Relaxed structures from a DFT study of these cases:
- F on N's site with added H near the interface of Si3N4 on the polar faces of GaN
- F on N's site near the interface of Si3N4 on the polar faces of GaN

They can include metastable forms and reference structures, such as a clean host or a free molecule. Learned potentials proposed many of the starting structures, and made any amorphous part.

A periodic cell (FGa75H21N145Si50, charge +1, net moment 1 μB), relaxed in HSE06:
292
Lattice="11.4786 0 0 -0.4415 11.4701 0 -0.2932 -0.2245 23.9293" pbc="T T T"
H 7.23 10.318 0.017
N 10.16 1.229 0.442
N 0.027 6.624 0.539
N 9.182 4.397 0.676
N 6.993 1.962 0.82
N 3.838 2.709 0.834
N 0.763 3.558 0.828
N 6.128 4.976 0.754
N 2.165 8.855 0.825
N 10.534 9.63 0.79
N 4.303 11.086 0.775
N 1.685 0.429 0.859
N 3.057 5.768 0.88
N 8.302 7.352 0.93
N 5.257 8.075 0.888
N 7.413 10.405 1.004
Ga 8.739 2.493 1.243
Ga 1.785 7.026 1.343
Ga 10.133 7.833 1.34
Ga 9.226 10.972 1.304
Ga 6.524 0.269 1.447
Ga 3.376 0.898 1.446
Ga 0.401 1.676 1.352
Ga 5.687 3.17 1.399
Ga 10.949 4.862 1.396
Ga 7.841 5.549 1.437
Ga 4.754 6.257 1.404
Ga 0.84 10.178 1.379
Ga 2.58 4.075 1.456
Ga 6.99 8.617 1.538
Ga 3.913 9.337 1.485
N 0.352 1.731 3.336
N 8.796 2.496 3.27
N 10.965 4.812 3.321
N 1.702 7.088 3.337
N 10.101 7.835 3.325
N 9.214 10.934 3.294
N 6.53 0.189 3.403
N 3.473 0.94 3.403
N 5.649 3.252 3.365
N 2.567 3.993 3.404
N 7.868 5.529 3.362
N 4.817 6.312 3.38
N 6.989 8.614 3.447
N 3.903 9.361 3.409
N 0.812 10.117 3.36
Ga 7.01 1.99 3.948
Ga 10.528 9.657 3.945
Ga 1.682 0.445 3.979
Ga 10.09 1.232 3.989
Ga 3.898 2.725 4.02
Ga 0.804 3.495 3.987
Ga 9.209 4.256 3.968
Ga 6.094 5.017 4.007
Ga 3.028 5.797 3.963
Ga -0.03 6.569 3.959
Ga 8.313 7.316 3.958
Ga 5.218 8.08 4.046
Ga 2.119 8.859 4.013
Ga 7.452 10.425 3.999
Ga 4.342 11.153 4.053
N 7.007 1.978 5.928
N 0.81 3.496 5.949
N 9.215 4.268 5.93
N 3.022 5.797 5.939
N -0.044 6.546 5.922
N 8.304 7.322 5.916
N 10.523 9.629 5.944
N 1.683 0.441 5.96
N 10.094 1.208 5.959
N 3.897 2.733 5.974
N 6.107 5.02 5.954
N 5.219 8.092 5.987
N 2.122 8.871 5.969
N 7.459 10.407 5.959
N 4.343 11.153 6
Ga 10.088 7.823 6.287
Ga 7.871 5.527 6.547
Ga 6.56 0.203 6.599
Ga 3.444 0.957 6.618
Ga 0.381 1.718 6.622
Ga 8.761 2.479 6.581
Ga 5.668 3.229 6.583
Ga 2.578 4.015 6.591
Ga 10.981 4.761 6.577
Ga 4.783 6.293 6.587
Ga 1.723 7.081 6.569
Ga 6.991 8.628 6.554
Ga 3.888 9.37 6.608
Ga 0.807 10.144 6.635
Ga 9.213 10.904 6.628
F 9.983 7.403 8.251
N 8.756 2.503 8.536
N 5.664 3.224 8.536
N 11.001 4.759 8.538
N 7.856 5.539 8.493
N 4.794 6.291 8.54
N 1.721 7.098 8.52
N 6.996 8.638 8.507
N 6.557 0.185 8.564
N 3.455 0.967 8.575
N 0.393 1.719 8.599
N 2.58 4.021 8.555
N 3.88 9.359 8.551
N 0.816 10.163 8.604
N 9.224 10.923 8.586
Ga 9.202 4.293 9.136
Ga 5.208 8.091 9.142
Ga 10.085 1.247 9.208
Ga 6.993 1.973 9.191
Ga 3.9 2.747 9.217
Ga 0.85 3.484 9.249
Ga 6.104 4.988 9.161
Ga 3.036 5.793 9.199
Ga 0.083 6.46 9.195
Ga 8.141 7.291 9.173
Ga 2.121 8.876 9.243
Ga 7.463 10.408 9.214
Ga 4.325 11.143 9.181
Ga 1.726 0.455 9.294
Ga 10.573 9.786 9.448
N 8.355 7.384 11.031
N 10.062 1.263 11.145
N 9.2 4.352 11.055
N 6.145 4.99 11.108
N 3.005 5.816 11.142
N -0.065 6.642 11.058
N 5.255 8.053 11.074
N 4.287 11.096 11.117
N 6.994 1.97 11.156
N 3.902 2.771 11.169
N 0.832 3.539 11.239
N 2.144 8.849 11.194
N 7.446 10.407 11.179
N 1.734 0.444 11.269
N 10.575 9.828 11.465
Ga 6.48 0.167 11.727
Ga 8.771 2.575 11.708
Ga 10.957 4.862 11.679
Ga 7.873 5.619 11.738
Ga 4.802 6.257 11.714
Ga 10.105 7.95 11.723
Ga 6.999 8.607 11.723
Ga 5.669 3.222 11.787
Ga 1.686 7.07 11.835
Ga 3.937 9.288 11.76
Ga 3.503 0.977 11.867
Ga 0.358 1.718 11.857
Ga 2.61 4.061 11.931
Ga 9.12 11.048 11.953
Ga 0.96 10.139 12.078
H 3.752 1.124 13.448
H 0.218 1.524 13.398
N 6.115 0.023 13.559
N 8.945 2.957 13.557
N 10.802 5.197 13.596
N 8.087 5.772 13.64
N 5.02 6.094 13.603
N 9.994 7.803 13.617
N 6.987 8.268 13.594
N 1.397 7.142 13.743
N 4.066 8.674 13.745
N 2.951 4.283 13.802
N 5.579 3.134 13.873
N 9.028 0.013 13.963
H -0.013 4.533 14.025
N 1.595 9.824 13.985
H 6.548 3.386 14.097
Si 9.158 4.574 14.093
H 4.272 9.605 14.136
Si 8.405 7.414 14.156
Si 5.499 7.6 14.201
Si -0.22 6.838 14.27
Si 4.554 4.644 14.366
H 0.461 2.654 14.473
Si 2.393 8.338 14.497
H 9.326 10.989 14.516
Si 5.605 1.344 14.596
Si 6.96 11.195 14.641
Si 8.839 1.732 14.734
N 0.56 3.403 15.159
N 7.26 1.387 15.301
Si 2.182 3.913 15.277
Si 0.908 10.601 15.273
N 1.527 0.807 15.516
N 10.682 10.647 15.684
N 3.376 2.743 15.845
N 9.213 4.323 15.755
N 4.662 0.466 15.907
N 10.111 1.84 15.916
N 5.698 7.647 15.908
N 8.473 7.86 15.857
N 6.589 10.175 15.93
N -0.39 6.787 16.015
N 4.704 4.832 16.093
Si 10.625 3.461 16.182
N 2.811 8.038 16.177
Si -0.092 0.804 16.291
Si 3.028 1.182 16.284
H 9.046 5.103 16.375
N 1.952 5.257 16.404
Si 7.041 8.589 16.442
Si 9.807 7.582 16.903
Si 4.384 7.927 16.908
N 1.293 10.025 16.906
Si 5.274 10.866 16.926
Si 4.536 3.341 16.989
H 6.416 2.051 17.072
Si 3.445 5.395 17.209
Si 0.495 5.752 17.159
Si -0.36 10.196 17.306
N 4.249 9.576 17.526
N 11.076 4.215 17.619
Si 2.517 9.161 17.607
N 5.686 2.351 17.723
H 6.814 6.049 17.844
N 2.592 1.358 17.926
N 10.304 8.912 17.94
N -0.139 0.313 18.008
N 9.403 6.429 18.091
N 4.067 6.697 18.105
N 6.846 0.118 18.177
N 3.499 4.003 18.205
N 7.086 8.767 18.154
H 2.048 0.616 18.337
N 0.605 6.748 18.588
H 8.736 2.146 18.701
Si 7.933 5.99 18.799
Si 2.678 2.728 18.942
Si 7.37 10.36 18.88
N 9.657 2.208 19.122
Si 10.067 3.889 19.056
Si 5.901 1.274 19.155
N 8.361 4.425 19.341
N 2.116 8.842 19.337
Si 10.368 0.683 19.422
Si 10.571 6.512 19.377
N 8.98 10.671 19.498
Si 10.11 9.295 19.641
Si 6.505 8.121 19.718
Si 4.28 6.274 19.826
Si 1.606 7.262 19.938
N 4.982 -0.075 19.955
N 1.308 3.028 19.97
N 3.826 2.284 20.115
N 10.937 4.978 20.08
N 5.43 4.899 20.18
N 7.5 6.856 20.249
N 2.567 5.858 20.271
N 9.897 7.771 20.32
N 4.899 7.922 20.271
N 6.644 9.748 20.317
N 6.403 2.475 20.365
Si 7.112 4.043 20.435
N 2.144 0.315 20.501
Si 1.133 4.656 20.612
N -0.022 9.885 20.588
Si 1.722 10.059 20.576
Si 3.777 0.724 20.798
Si 4.901 3.358 20.756
Si 4.786 9.734 20.801
Si 1.137 1.596 21.05
N 10.996 0.93 21.137
H -0.379 10.698 21.103
N 0.696 7.358 21.55
Si 8.692 7.368 21.468
H 0.152 8.218 21.499
N 3.144 9.882 21.67
Si 7.266 10.085 21.914
N 8.374 0.272 22.149
N 7.364 4.298 22.172
N 0.776 4.824 22.322
N 8.201 8.734 22.328
N 4.517 3.626 22.412
N 9.544 6.02 22.361
N 5.535 10.142 22.402
H 7.568 0.821 22.463
N 4.076 0.932 22.474
Si 9.81 1.251 22.496
N 1.678 2.295 22.536
N 10.123 3.026 22.521
H 5.487 6.115 22.562
Si -0.17 6.227 22.634
Si 8.97 4.388 22.829
Si 5.784 4.716 22.93
Si 3.428 2.399 23.04
Si 0.381 3.344 23.034
Si 4.056 10.823 22.951
H 1.93 8.638 23.735
H 10.167 9.385 23.701
H 7.966 7.289 23.849
H 4.998 7.905 23.8

A periodic cell (FGa75H21N145Si50), relaxed in HSE06:
292
Lattice="11.4786 0 0 -0.4415 11.4701 0 -0.2932 -0.2245 23.9293" pbc="T T T"
H 7.316 10.262 0.036
N 10.174 1.218 0.452
N 0.042 6.62 0.531
N 9.189 4.393 0.678
N 7.008 1.949 0.817
N 3.852 2.7 0.837
N 0.779 3.552 0.826
N 6.148 4.968 0.763
N 2.183 8.854 0.834
N 10.554 9.625 0.799
N 4.318 11.079 0.779
N 1.7 0.414 0.866
N 3.08 5.763 0.864
N 8.32 7.347 0.933
N 5.288 8.071 0.911
N 7.444 10.386 1.028
Ga 8.754 2.485 1.256
Ga 1.805 7.02 1.343
Ga 9.255 10.956 1.35
Ga 6.549 0.251 1.448
Ga 0.42 1.667 1.361
Ga 5.706 3.159 1.409
Ga 10.962 4.856 1.396
Ga 4.772 6.251 1.416
Ga 10.149 7.829 1.354
Ga 0.852 10.167 1.413
Ga 3.389 0.889 1.459
Ga 2.598 4.074 1.458
Ga 7.861 5.553 1.462
Ga 3.934 9.328 1.499
Ga 7.021 8.6 1.587
N 0.371 1.72 3.338
N 8.814 2.483 3.274
N 10.981 4.798 3.308
N 1.728 7.081 3.322
N 10.13 7.822 3.311
N 9.246 10.91 3.331
N 6.553 0.176 3.406
N 3.488 0.931 3.412
N 5.671 3.247 3.37
N 2.587 3.988 3.399
N 7.896 5.539 3.384
N 4.839 6.305 3.384
N 3.929 9.352 3.419
N 0.818 10.101 3.387
N 7.031 8.595 3.49
Ga 1.694 0.43 3.995
Ga 10.111 1.217 4.004
Ga 7.028 1.979 3.956
Ga 3.916 2.721 4.024
Ga 0.82 3.489 3.985
Ga 9.229 4.252 3.973
Ga 6.123 5.017 4.021
Ga 3.046 5.793 3.969
Ga -0.014 6.565 3.966
Ga 8.39 7.319 4.047
Ga 2.138 8.846 4.023
Ga 10.544 9.599 4.032
Ga 7.477 10.413 4.029
Ga 5.249 8.069 4.066
Ga 4.363 11.144 4.061
N 7.018 1.972 5.931
N 0.837 3.468 5.939
N 9.228 4.258 5.925
N 3.061 5.785 5.933
N 0.023 6.487 5.864
N 1.696 0.425 5.975
N 10.108 1.2 5.967
N 3.917 2.726 5.974
N 6.135 5.02 5.965
N 8.392 7.328 5.993
N 5.247 8.087 6.001
N 2.141 8.864 5.974
N 10.53 9.557 6.012
N 7.476 10.403 5.985
N 4.36 11.148 6.005
Ga 6.575 0.197 6.609
Ga 3.457 0.951 6.614
Ga 0.396 1.71 6.628
Ga 8.773 2.481 6.577
Ga 5.686 3.232 6.584
Ga 2.593 4.012 6.586
Ga 11.008 4.745 6.561
Ga 7.904 5.545 6.556
Ga 4.805 6.289 6.599
Ga 1.743 7.059 6.564
Ga 7.035 8.609 6.58
Ga 3.903 9.362 6.612
Ga 0.8 10.119 6.638
Ga 9.245 10.881 6.637
Ga 10.219 7.699 6.737
N 8.73 2.549 8.531
N 5.662 3.239 8.539
N 2.585 4.025 8.547
N 10.998 4.738 8.516
N 7.857 5.573 8.504
N 1.733 7.093 8.509
N 6.946 8.659 8.531
N 6.549 0.202 8.574
N 3.464 0.981 8.573
N 0.4 1.734 8.607
N 4.787 6.296 8.551
N 3.859 9.377 8.554
N 0.803 10.178 8.627
N 9.2 11.031 8.596
Ga -0.138 6.648 8.91
Ga 9.208 4.332 9.122
Ga 5.18 8.102 9.142
Ga 10.066 1.337 9.198
Ga 6.986 1.99 9.191
Ga 3.898 2.765 9.212
Ga 0.845 3.527 9.235
Ga 6.098 5.006 9.166
Ga 2.999 5.808 9.191
Ga 8.099 7.316 9.215
F 9.628 8.52 9.233
Ga 2.104 8.858 9.226
Ga 7.455 10.423 9.213
Ga 4.322 11.148 9.182
Ga 1.748 0.488 9.291
Ga 10.599 10.091 9.503
N -0.121 6.705 10.924
N 9.172 4.37 11.048
N 10.051 1.285 11.145
N 6.109 4.993 11.117
N 2.974 5.831 11.138
N 8.272 7.362 11.092
N 5.22 8.065 11.082
N 4.271 11.108 11.121
N 6.981 1.98 11.16
N 3.881 2.78 11.169
N 0.812 3.571 11.231
N 2.118 8.869 11.184
N 7.431 10.414 11.185
N 1.717 0.464 11.274
N 10.555 9.846 11.447
Ga 10.939 4.936 11.59
Ga 6.466 0.176 11.722
Ga 8.759 2.599 11.702
Ga 4.765 6.269 11.71
Ga 10.056 7.941 11.696
Ga 6.96 8.615 11.736
Ga 0.343 1.756 11.848
Ga 5.648 3.227 11.782
Ga 7.831 5.615 11.757
Ga 1.614 7.083 11.759
Ga 3.907 9.296 11.753
Ga 3.49 0.991 11.866
Ga 2.587 4.083 11.92
Ga 9.095 11.071 11.954
Ga 0.943 10.15 12.072
H 0.205 1.539 13.39
H 3.761 1.138 13.452
N 10.785 5.221 13.548
N 6.104 0.028 13.557
N 8.931 2.966 13.555
N 5.002 6.103 13.604
N 9.97 7.822 13.603
N 6.962 8.288 13.613
N 8.062 5.775 13.659
N 1.369 7.153 13.703
N 4.043 8.68 13.744
N 2.945 4.285 13.797
N 5.569 3.139 13.874
H -0.017 4.557 13.949
N 9.018 0.021 13.961
N 1.572 9.832 13.979
H 6.538 3.392 14.093
Si 9.156 4.586 14.076
Si 8.384 7.422 14.15
H 4.245 9.611 14.137
Si -0.241 6.851 14.244
Si 5.478 7.609 14.202
H 0.446 2.671 14.449
Si 4.544 4.651 14.361
Si 2.369 8.336 14.474
H 9.315 10.998 14.514
Si 5.59 1.349 14.588
Si 6.947 11.2 14.638
Si 8.825 1.744 14.73
N 0.549 3.416 15.14
N 7.247 1.392 15.299
Si 2.171 3.918 15.266
Si 0.892 10.606 15.27
N 1.514 0.813 15.516
N 9.218 4.338 15.739
N 10.667 10.655 15.683
N 3.36 2.746 15.844
N 4.649 0.469 15.905
N 10.101 1.85 15.911
N 5.682 7.65 15.91
N 8.461 7.867 15.854
N 6.577 10.181 15.929
N -0.4 6.794 15.999
N 4.694 4.833 16.091
Si 10.622 3.472 16.165
N 2.792 8.042 16.165
Si -0.105 0.813 16.289
Si 3.016 1.185 16.282
H 9.05 5.119 16.357
N 1.943 5.261 16.398
Si 7.027 8.593 16.437
Si 9.798 7.587 16.893
Si 4.364 7.929 16.9
N 1.278 10.03 16.902
Si 5.261 10.869 16.922
Si 4.525 3.342 16.984
H 6.403 2.051 17.066
Si 0.485 5.76 17.144
Si 3.434 5.394 17.205
Si -0.374 10.203 17.304
N 4.232 9.578 17.519
N 11.071 4.218 17.609
Si 2.5 9.162 17.598
N 5.676 2.352 17.718
H 6.809 6.052 17.839
N 2.587 1.357 17.927
N 10.293 8.916 17.936
N -0.15 0.319 18.007
N 9.399 6.432 18.084
N 4.051 6.7 18.1
N 6.837 0.12 18.174
N 3.49 4.003 18.203
N 7.078 8.771 18.15
H 2.048 0.614 18.34
N 0.599 6.753 18.578
H 8.729 2.148 18.71
Si 7.928 5.992 18.793
Si 2.675 2.726 18.943
Si 7.362 10.362 18.878
Si 10.064 3.892 19.046
N 9.653 2.212 19.124
Si 5.893 1.277 19.152
N 8.357 4.427 19.334
N 2.108 8.842 19.331
Si 10.363 0.686 19.426
Si 10.567 6.514 19.37
N 8.973 10.674 19.498
Si 10.103 9.296 19.638
Si 6.501 8.122 19.715
Si 4.274 6.274 19.82
Si 1.6 7.261 19.931
N 4.978 -0.075 19.952
N 1.303 3.025 19.968
N 3.824 2.284 20.117
N 10.934 4.979 20.07
N 5.424 4.9 20.174
N 7.497 6.856 20.244
N 2.56 5.857 20.264
N 9.892 7.771 20.315
N 4.895 7.921 20.265
N 6.64 9.75 20.315
N 6.401 2.478 20.358
Si 7.112 4.045 20.433
N 2.142 0.313 20.5
Si 1.127 4.654 20.608
N -0.027 9.886 20.583
Si 1.719 10.057 20.574
Si 3.775 0.722 20.801
Si 4.9 3.359 20.757
Si 4.782 9.734 20.8
N 10.994 0.927 21.139
Si 1.135 1.594 21.052
H -0.383 10.699 21.099
N 0.693 7.354 21.54
Si 8.69 7.365 21.468
H 0.147 8.213 21.494
N 3.141 9.881 21.666
Si 7.26 10.085 21.916
N 8.374 0.268 22.16
N 7.368 4.295 22.169
N 0.774 4.819 22.316
N 8.196 8.733 22.321
N 4.525 3.621 22.415
N 9.546 6.016 22.357
N 5.531 10.137 22.398
H 7.576 0.81 22.508
N 4.078 0.926 22.474
Si 9.814 1.243 22.513
N 1.685 2.292 22.534
N 10.128 3.019 22.526
H 5.493 6.105 22.568
Si -0.167 6.225 22.638
Si 8.974 4.384 22.835
Si 5.794 4.708 22.943
Si 3.436 2.393 23.046
Si 0.388 3.34 23.037
Si 4.058 10.817 22.958
H 1.944 8.654 23.744
H 10.195 9.397 23.71
H 5.044 7.908 23.823
H 7.969 7.284 23.855

A periodic cell (FGa75H21N145Si50), relaxed in HSE06:
292
Lattice="11.4786 0 0 -0.4415 11.4701 0 -0.2932 -0.2245 23.9293" pbc="T T T"
H 7.22 10.359 0.008
N 10.16 1.236 0.443
N 0.026 6.629 0.533
N 9.182 4.401 0.672
N 6.992 1.97 0.817
N 3.836 2.716 0.834
N 0.761 3.564 0.828
N 6.123 4.981 0.75
N 2.162 8.864 0.819
N 10.532 9.64 0.783
N 4.303 11.094 0.776
N 1.682 0.439 0.854
N 3.054 5.773 0.868
N 8.297 7.357 0.919
N 5.248 8.08 0.875
N 7.411 10.419 0.995
Ga 8.737 2.501 1.254
Ga 1.786 7.034 1.342
Ga 10.129 7.842 1.334
Ga 9.224 10.98 1.306
Ga 0.4 1.685 1.363
Ga 5.686 3.175 1.406
Ga 10.947 4.868 1.398
Ga 7.838 5.552 1.431
Ga 4.749 6.262 1.405
Ga 0.839 10.188 1.379
Ga 6.522 0.28 1.457
Ga 3.372 0.905 1.452
Ga 2.578 4.083 1.462
Ga 6.981 8.63 1.516
Ga 3.909 9.344 1.487
N 0.349 1.745 3.341
N 8.796 2.507 3.276
N 10.961 4.822 3.317
N 7.861 5.528 3.347
N 1.703 7.099 3.326
N 10.096 7.845 3.309
N 9.212 10.946 3.288
N 6.529 0.201 3.407
N 3.471 0.95 3.403
N 5.645 3.258 3.367
N 2.561 4.004 3.406
N 4.812 6.319 3.375
N 6.975 8.631 3.42
N 3.9 9.372 3.405
N 0.812 10.129 3.353
Ga 8.294 7.323 3.926
Ga 10.528 9.669 3.94
Ga 1.679 0.457 3.989
Ga 10.088 1.239 4.002
Ga 7.01 2.001 3.962
Ga 3.893 2.736 4.029
Ga 0.796 3.511 4.006
Ga 9.209 4.271 3.984
Ga 6.09 5.025 4.012
Ga 3.023 5.808 3.974
Ga -0.03 6.58 3.954
Ga 5.215 8.088 4.045
Ga 2.117 8.868 4.016
Ga 7.451 10.43 4.001
Ga 4.34 11.163 4.059
N 7.012 1.989 5.935
N 9.218 4.286 5.942
N 3.013 5.811 5.941
N -0.043 6.571 5.899
N 8.268 7.326 5.851
N 10.527 9.641 5.925
N 1.681 0.461 5.959
N 10.094 1.213 5.966
N 3.893 2.745 5.977
N 0.797 3.523 5.964
N 6.098 5.026 5.953
N 5.213 8.098 5.981
N 2.126 8.885 5.962
N 7.462 10.41 5.955
N 4.346 11.166 6.002
Ga 10.062 7.836 6.24
Ga 6.989 8.626 6.549
Ga 6.568 0.208 6.605
Ga 3.443 0.968 6.629
Ga 0.379 1.739 6.636
Ga 8.77 2.493 6.597
Ga 5.666 3.236 6.593
Ga 2.571 4.03 6.604
Ga 10.98 4.811 6.625
Ga 7.862 5.543 6.557
Ga 4.775 6.299 6.597
Ga 1.713 7.1 6.589
Ga 3.89 9.379 6.611
Ga 0.814 10.158 6.643
Ga 9.221 10.9 6.644
F 9.702 7.205 8.017
N 8.783 2.494 8.547
N 5.659 3.21 8.542
N 7.81 5.503 8.505
N 4.784 6.29 8.547
N 1.739 7.121 8.529
N 6.993 8.626 8.502
N 3.907 9.373 8.55
N 6.582 0.184 8.566
N 3.466 0.978 8.58
N 0.397 1.759 8.606
N 2.579 4.032 8.562
N 11.006 4.883 8.58
N 0.867 10.206 8.591
N 9.273 10.855 8.594
Ga 9.222 4.311 9.136
Ga 5.213 8.089 9.143
Ga 10.111 1.196 9.205
Ga 7.012 1.976 9.191
Ga 3.892 2.753 9.222
Ga 0.823 3.557 9.249
Ga 6.083 4.976 9.169
Ga 3.006 5.811 9.205
Ga -0.028 6.774 9.227
Ga 8.125 7.266 9.176
Ga 2.143 8.899 9.23
Ga 7.495 10.391 9.204
Ga 4.341 11.154 9.18
Ga 1.721 0.473 9.294
Ga 10.646 9.522 9.364
N 8.359 7.371 11.039
N 10.074 1.251 11.143
N 9.206 4.344 11.062
N 6.144 4.983 11.118
N -0.042 6.626 11.129
N 5.262 8.05 11.079
N 4.3 11.097 11.117
N 7.003 1.964 11.16
N 3.905 2.769 11.177
N 0.838 3.536 11.245
N 3.013 5.814 11.152
N 2.156 8.848 11.194
N 7.457 10.395 11.173
N 1.745 0.446 11.278
N 10.59 9.798 11.457
Ga 6.498 0.157 11.722
Ga 8.786 2.565 11.703
Ga 10.968 4.862 11.674
Ga 7.878 5.608 11.738
Ga 4.805 6.253 11.715
Ga 10.121 7.936 11.738
Ga 7.01 8.598 11.724
Ga 5.675 3.215 11.786
Ga 1.694 7.066 11.847
Ga 3.943 9.287 11.756
Ga 3.513 0.974 11.862
Ga 0.366 1.718 11.852
Ga 2.609 4.061 11.928
Ga 9.156 11.016 11.908
Ga 0.95 10.13 12.056
H 0.217 1.536 13.397
H 3.807 1.133 13.454
N 6.118 0.002 13.555
N 8.948 2.947 13.56
N 10.801 5.187 13.609
N 8.085 5.761 13.647
N 5.02 6.089 13.61
N 9.993 7.795 13.639
N 6.99 8.261 13.602
N 2.952 4.274 13.807
N 1.406 7.136 13.765
N 4.07 8.668 13.752
N 5.581 3.128 13.875
N 9.027 0.007 13.964
H -0.013 4.523 14.031
N 1.604 9.822 13.989
H 6.549 3.378 14.102
Si 9.161 4.564 14.094
H 4.279 9.601 14.134
Si 8.407 7.402 14.161
Si 5.501 7.595 14.203
Si -0.217 6.828 14.273
Si 4.556 4.638 14.365
H 0.46 2.65 14.474
Si 2.396 8.337 14.501
H 9.325 10.98 14.505
Si 5.595 1.328 14.577
Si 6.963 11.187 14.637
Si 8.836 1.718 14.729
N 0.563 3.389 15.173
N 7.252 1.378 15.295
Si 2.182 3.906 15.279
Si 0.912 10.594 15.272
N 1.528 0.801 15.518
N 10.686 10.639 15.688
N 9.209 4.314 15.76
N 4.66 0.456 15.908
N 10.106 1.832 15.92
N 3.375 2.736 15.851
N 5.699 7.641 15.913
N 8.471 7.849 15.866
N 6.592 10.17 15.934
N -0.387 6.779 16.024
N 4.706 4.826 16.096
Si 10.622 3.453 16.183
N 2.814 8.035 16.188
Si -0.093 0.799 16.287
Si 3.028 1.174 16.285
H 9.052 5.102 16.372
N 1.954 5.249 16.412
Si 7.042 8.583 16.443
Si 9.81 7.577 16.904
Si 4.386 7.924 16.912
N 1.298 10.026 16.913
Si 5.276 10.861 16.922
Si 4.538 3.334 16.988
H 6.41 2.038 17.062
Si 3.449 5.389 17.21
Si 0.496 5.745 17.161
Si -0.355 10.193 17.308
N 4.255 9.572 17.535
N 11.074 4.209 17.622
Si 2.521 9.159 17.609
N 5.689 2.344 17.721
H 6.815 6.046 17.845
N 2.594 1.352 17.93
N 10.309 8.908 17.943
N -0.139 0.309 18.01
N 9.405 6.427 18.097
N 4.072 6.691 18.109
N 6.849 0.114 18.178
N 3.505 3.998 18.209
N 7.088 8.763 18.157
H 2.044 0.613 18.338
N 0.608 6.742 18.594
H 8.746 2.139 18.678
Si 7.934 5.987 18.8
Si 2.679 2.724 18.941
Si 7.372 10.356 18.881
N 9.655 2.204 19.126
Si 10.067 3.886 19.056
Si 5.906 1.271 19.153
N 8.36 4.422 19.342
N 2.118 8.839 19.341
Si 10.369 0.68 19.422
Si 10.573 6.509 19.38
N 8.981 10.667 19.502
Si 10.113 9.292 19.641
Si 6.505 8.119 19.719
Si 4.281 6.271 19.827
Si 1.608 7.259 19.94
N 4.984 -0.075 19.956
N 1.308 3.026 19.969
N 3.822 2.283 20.119
N 10.935 4.974 20.081
N 5.432 4.897 20.18
N 2.569 5.855 20.274
N 7.5 6.854 20.25
N 9.9 7.77 20.322
N 4.9 7.92 20.275
N 6.644 9.747 20.319
N 6.402 2.474 20.364
Si 7.112 4.04 20.435
N 2.144 0.313 20.505
Si 1.132 4.653 20.612
N -0.021 9.884 20.591
Si 1.724 10.057 20.578
Si 3.778 0.724 20.8
Si 4.9 3.356 20.755
Si 4.788 9.735 20.802
N 10.996 0.929 21.139
Si 1.137 1.595 21.051
H -0.377 10.698 21.104
Si 8.693 7.366 21.467
H 0.155 8.217 21.5
N 0.699 7.357 21.55
N 3.146 9.883 21.672
Si 7.268 10.084 21.914
N 8.376 0.271 22.151
N 7.363 4.297 22.171
N 0.776 4.824 22.321
N 8.202 8.733 22.324
N 4.516 3.627 22.409
N 9.544 6.019 22.358
N 5.536 10.145 22.402
H 7.572 0.816 22.477
N 4.077 0.935 22.474
Si 9.811 1.253 22.501
N 1.678 2.297 22.535
N 10.124 3.027 22.518
H 5.487 6.114 22.555
Si -0.169 6.228 22.636
Si 8.97 4.388 22.828
Si 5.783 4.716 22.929
Si 3.427 2.401 23.042
Si 0.381 3.346 23.036
Si 4.058 10.827 22.955
H 1.93 8.648 23.729
H 10.167 9.399 23.693
H 7.963 7.29 23.838
H 4.978 7.905 23.787
